Simulation summary

Calculations on Lu2AgAuTe4 (P21) (gap: HSE06, wavelength: 589, thickness: 500) with HSE06, changed by as much as spin-orbit coupling changes PBE's yield a calculated fundamental gap including spin–orbit effects of 1.34 eV.
Calculations on Ba₅Pb₁₁F₃₂ (I4/mmm, tetragonal) with PBE0 yield a calculated fundamental gap including spin–orbit effects of 6.09 eV, a crystal density of 6.77 g/cm3 and an energy relative to competing phases of 4 meV per atom.
With HSE06, we obtain for Hf₁₁Ge₅O₃₂ (P-4, tetragonal) a calculated fundamental gap including spin–orbit effects of 6.08 eV, a crystal density of 9.18 g/cm3 and an energy relative to competing phases of 27 meV per atom.
With G₀W₀@r2SCAN (with PBE's spin-orbit coupling added), we obtain for Cs₂NaIrF₆ (Fm-3m, cubic) (gap: G0W0, wavelength: 589, thickness: 500) a calculated fundamental gap including spin–orbit effects of 6.14 eV and a calculated difference between the minimum direct and fundamental band gaps including spin–orbit coupling of 0.00 eV.